{"formula": "CrScLa2S6", "sg": "P21/c, no. 14", "xc": "r2SCAN", "electrons per atom (filled shells, S 3p)": 4.7, "band centre from the valence band top (filled shells, S 3p) [eV]": -2.24}